First-principles data

| formula | functional | remark | log₁₀ of the forward rate constant k_f (s⁻¹) at 200 °C | log₁₀ of the forward rate constant k_f (s⁻¹) at 300 °C | log₁₀ of the forward rate constant k_f (s⁻¹) at 400 °C | log10 of the reverse rate constant in s⁻¹ at 300 °C, per site at unit coverages | log10 of the reactive sticking probability at 300 °C |
|---|---|---|---|---|---|---|---|
| the reaction Al(CH3CH(CH2)CH3)2I* → Al(CH3CH(CH2)CH3)I* + CH3CH(CH2)CH3* on Al/Cu-terminated θ-CuAl2(101) | harmonic transition-state theory on r2SCAN+rVV10//rev-vdW-DF2 | the same calculation in rev-vdW-DF2 missed its lab check on barriers | 10.5 | 10.8 | 11.0 | 7.7 | 0.0 |